DFT results

According to HSE06, the (100) face of BaCuBiAs (P4/nmm) (8.7 Å thick) has a calculated bandgap energy of 0.00 eV. According to HISS, the (100) face of LiVF6 (C2/m) (11.3 Å thick) has a calculated bandgap energy of 5.48 eV.